First-principles data

F dopant at the O site of amorphous In-Ga-O with cation ratio In:Ga = 3:1, where the host O had one 1.82 Å bond to Ga and two bonds to In of 2.23 and 2.24 Å | DD-PBE0 (remark: a learned potential made the glass; not checked against measurements; one site in one model) | reaction energy of filling the O vacancy (negative if favourable) (from ½F2, charge 0 when empty and +1 when filled, Fermi level at the conduction band minimum): -4.20 eV | reaction energy of filling the O vacancy (negative if favourable) (from ½F2, charge +2 when empty and +1 when filled, Fermi level at the conduction band minimum): -4.97 eV
(CH3)2AlCl adsorbed on unterminated Ag(111), adsorbed as the whole molecule, 0.87 per square nanometre | r2SCAN+rVV10 (remark: this method missed its lab check; counts from the monomer, though the vapour can be largely dimers) | adsorption energy (negative if bound): -1.05 eV
a-In–Ga–Zn–O with cation ratio In:Ga:Zn = 1:2:1, O atom (neighbours Ga at 1.88 Å (which has 4 O), Ga at 1.92 Å (5 O), Ga at 1.93 Å (4 O), Zn at 2.30 Å (5 O); 2.41 Å from the defect) at interstitial H (charge -1; as H on metal; nearest metals Ga at 1.7 Å, Zn at 1.7 Å, Ga at 2.5 Å, Zn at 2.7 Å and Ga at 3.0 Å) | DFT (r2SCAN) (remark: such values missed their lab check; a learned potential made the glass; usually not the lowest form at this charge; includes a lasting rearrangement of the glass) | quadrupole coupling C_Q of ¹⁷O: 4.14 MHz | field-gradient asymmetry η: 0.31
surface reaction SiF<sub>2</sub>I(a) → SiFI(a) + F(a) on the Si termination of hexagonal MoSi<sub>2</sub>(10-11) | harmonic transition-state theory on r2SCAN+rVV10//rev-vdW-DF2 (remark: the same calculation in rev-vdW-DF2 missed its lab check on barriers; the surface itself rearranges) | log10 of the backward rate constant in s⁻¹ (300 °C, per site at unit coverages): 9.8
disordered RuO<sub>2</sub> layer on Ru(0001), with 3.8 OH per nm² (a model of ruthenium's native oxide), reaction HfCl4 → HfCl3* + Cl* at a full inhibitor layer of (dimethylamino)trimethylsilane (bound by SiMe3(NMe2) + H* → SiC3H9* + C2H7N; 2.5 per nm²), less one molecule per cell,, 1.57 nm² supercell, gas pressure 10 Pa | transition-state theory on optB88-vdW//r2SCAN+rVV10 (remark: not checked against measurements; its electronic state is in doubt; one patch of a glass that a learned potential made; with estimated vibrations) | log10 of the rate constant of the reaction from the adsorbed state in s⁻¹ (250 °C): -1.7
splitting of chemisorbed CH<sub>3</sub>CH(CH<sub>3</sub>)CH<sub>3</sub> into adsorbed CH<sub>3</sub>CH(CH<sub>2</sub>)CH<sub>3</sub> and a hydrogen adatom on Al-terminated Al<sub>3</sub>Ti(110) | harmonic transition-state theory on r2SCAN+rVV10//rev-vdW-DF2 (remark: the same calculation in rev-vdW-DF2 missed its lab check on barriers) | log10 of the forward rate constant in s⁻¹ (200 °C): -4.7 | log10 of the forward rate constant in s⁻¹ (300 °C): -1.7 | log10 of the forward rate constant in s⁻¹ (400 °C): 0.3 | log10 of the backward rate constant in s⁻¹ (300 °C, per site at unit coverages): 3.5 | log10 of the reaction probability per collision from the gas (300 °C): -14.3
4H-SiC, Pt<sub>Si</sub>, hexagonal Si site, spin moment 3 μB in charge state -1 and 2 μB in charge state -2 | DD-r2SCAN (remark: such values missed their lab check) | emission width at 0 K (hole capture at charge -2): 0.33 eV
organosilicate glass (SiCOH) with one methyl group to three Si (modelled as Si30C10O55H30), reaction Si-CH3 + HF → Si-F + CH4 of one molecule with one Si-CH3 bond, at one 1.83 Å bond picked as typical, with the attacked Si bonded to 3 O and 1 C, and the leaving C to 3 H and 1 Si at angles of 110°, 110° and 112° to the bond | r2SCAN+rVV10 (remark: the glass is a bond-switching model) | zero-point correction to the energy of the molecule beside the bond before it reacts (relative to the free gas and the empty glass): 0.08 eV | zero-point correction to the transition-state energy (relative to the free gas and the empty glass): -0.02 eV | zero-point correction to the reaction energy (from the free gas and the empty glass, with the by-product removed to the gas): 0.04 eV
neutral N atom interacting with a neutral Kr atom in vacuum, lowest electronic state located, positive if the negative end points away from Kr | scalar-relativistic r2SCAN | dipole moment (0.125 Å apart): 0.08 D | dipole moment (0.15 Å apart): -0.11 D | dipole moment (0.2 Å apart): -0.28 D | dipole moment (0.25 Å apart): -0.24 D | dipole moment (0.3 Å apart): -0.96 D | dipole moment (0.35 Å apart): -0.33 D
clean monoclinic ZrO<sub>2</sub>(-111) surface, O atom (bonded to H and C, and to Zr of the surface) of intact adsorbed HCOOH, adsorbed at an areal density of 0.75/nm² | r2SCAN on r2SCAN+rVV10 geometries (remark: at best metastable, as a reacted form is lower) | Bader charge of O (ground state): -1.19 e | Bader charge of O (with the core hole, counting its charge): -0.74 e | adsorbate's gain of Bader electrons with the core hole (which overstates the charge transfer): 0.29
amorphous InGaZnO<sub>4</sub> with a low mass density of 4.75 g cm⁻³, In atom (bonded to 6 O; 3.63 Å from the defect) at an O vacancy holding one H (charge -1; as H on metal; the missing O was bonded to 2 Ga and 1 Zn; nearest metals Zn at 1.7 Å, Ga at 1.7 Å, Ga at 2.9 Å, Ga at 3.5 Å and In at 3.8 Å) | DFT (r2SCAN) (remark: not checked against measurements; a learned potential made the glass; metals trap two of the electrons, and in HSE06 such forms are almost never as stable as charge +1; without the cell's charged background, about 0.2 eV higher per unit of positive charge; with the core hole its sign may differ) | initial-state In 1s binding-energy shift (relative to its element's mean in the defect-free film): 0.07 eV | initial-state In 1s binding-energy shift (relative to the same atom without the defect): -0.03 eV
an isolated pair of neutral Ru and Cs atoms, lowest electronic state found, spin-unrestricted | scalar-relativistic Hartree-Fock (remark: unlike r2SCAN's) | net number of unpaired spins (0.4 Å apart): 3 | net number of unpaired spins (0.45 Å apart): 3 | net number of unpaired spins (0.6 Å apart): 3 | net number of unpaired spins (0.7 Å apart): 3 | net number of unpaired spins (2.2 Å apart): 3
CuAl<sub>2</sub> (I4/mcm, no. 140), interstitial Cl (Cl<sub>i</sub>) diffusion | PBEsol on rescaled r2SCAN geometries (remark: not checked against measurements) | migration barrier for diffusion along [001] (without zero-point energy): 0.83 eV | migration barrier for diffusion along [001] (with zero-point energy from r2SCAN): 0.81 eV
the gas-phase dissociative electron attachment e⁻ + RhBr2 → RhBr⁻ + Br | r2SCAN-D4//ωB97X-D3(BJ) (remark: not checked against measurements) | thermochemical threshold energy at 0 K: 1.27 eV
gaseous Et2S, name: diethyl sulfide | r2SCAN-D4//ωB97X-D3(BJ) | adiabatic ionization energy: 8.10 eV
O-vacancy defect in a-In-Ga-Zn-O of metal composition In:Ga:Zn = 1:3:2 (atomic), N = 168 atoms, sample 6, E<sub>F</sub> − E<sub>CBM</sub> = 0, with respect to ½O<sub>2</sub> | DFT (r2SCAN) (remark: a learned potential made the glass; not checked against measurements) | formation energy at the most stable site (charge +2): 2.46 eV | formation energy at the most stable site (charge 0): 2.73 eV
the reaction MoOI2* → MoOI* + I* on Mo(111) | harmonic transition-state theory on optB88-vdW//rev-vdW-DF2 (remark: the same calculation in rev-vdW-DF2 missed its lab check on barriers) | log10 of the backward rate constant in s⁻¹ (300 °C, per site at unit coverages): 9.3
β-ZrF4(100), reaction ZrI* + F* + HI(g) → ZrI2* + HF(g) at a top Zr atom (originally bonded to 6 F), 1.54 nm² cell | r2SCAN+rVV10 (remark: not checked against measurements) | reaction energy of the ligand's uptake: 0.39 eV
gaseous Ir(hfac)⁺, doublet, cation of: (hexafluoroacetylacetonato)iridium | ωB97X-D3(BJ) | zero-point energy: 1.874 eV
a-In–Ga–Zn–O with cation ratio In:Ga:Zn = 4:1:1, In atom (bonded to 5 O; to 6 O without the defect; 2.43 Å from the defect) at an O vacancy holding one H (charge +1; as H on metal; the missing O was bonded to 3 In and 1 Zn; nearest metals In at 2.0 Å, In at 2.2 Å, Zn at 2.3 Å, In at 2.4 Å and Zn at 3.2 Å) | DFT (r2SCAN) (remark: such values missed their lab check, which had only other elements; a learned potential made the glass; the sign means little, as η is near 1) | quadrupole coupling C_Q of ¹¹⁵In: -87 MHz | field-gradient asymmetry η: 0.92
β-Si<sub>3</sub>N<sub>4</sub>(10-10) with 4.5 × 10¹⁴ NH<sub>2</sub>/cm² and 4.5 × 10¹⁴ NH/cm², etch step (*N)3Si(NH2) + HF(g) + HF(g) → (*N)2SiF(NH2) + *NH + HF(g) (HF breaking the Si-N back bond, with a second HF as the proton's relay), 1.32 nm² supercell | HSE06-D3(BJ)//r2SCAN+rVV10 | theoretical gap of the thin slab with its surface states (before the step): 4.67 eV | highest occupied level of the slab (before the step, relative to vacuum): -5.52 eV | lowest unoccupied level of the slab (before the step, relative to vacuum): -0.85 eV | theoretical gap of the thin slab with its surface states (after the step, with any gaseous product gone): 4.69 eV | highest occupied level of the slab (after the step, with any gaseous product gone, relative to vacuum): -5.52 eV | lowest unoccupied level of the slab (after the step, with any gaseous product gone, relative to vacuum): -0.83 eV
amorphous SiO2 on amorphous InGaZnO4, model's only O atom bonded to two Zn and one Ga in the amorphous InGaZnO4 in a stack | PBEsol on HSE06 geometries (remark: atoms' shifts narrowly missed their lab check; one small model of the interface) | initial-state O 1s binding-energy shift (relative to the mean line inside the amorphous InGaZnO4): -0.07 eV
(2×1)-reconstructed Si<sub>0.5</sub>Ge<sub>0.5</sub>(100) with each dimer atom capped by one Cl, reaction Cl* + SiH4 → H* + SiH3Cl, 1.22 nm² supercell, gas pressure 10 Pa | transition-state theory on ωB97M-V//r2SCAN+rVV10 (remark: r2SCAN+rVV10 missed its lab check on sticking probabilities; one random arrangement of the alloy) | Arrhenius activation energy of the reaction from the adsorbed state (250 °C): 1.31 eV | log10 of the rate constant of the reaction from the adsorbed state in s⁻¹ (250 °C): -2.0 | log10 of the reverse rate constant in s⁻¹ (250 °C): -2.2 | log10 of the reaction probability per collision (250 °C): -14.6
gaseous triethoxoantimony (Sb(OEt)3), C atom (bonded to 3 H and C; one of 3 alike), isolated molecule | RPBE ΔSCF on r2SCAN+rVV10 geometries (remark: its lab check passed, but lacked some of these elements) | core-level C 1s binding energy (from the vacuum level, calibrated to one measured line): 290.38 eV | core-level C 1s binding-energy shift (relative to C bonded to 4 H in gaseous CH4): -0.46 eV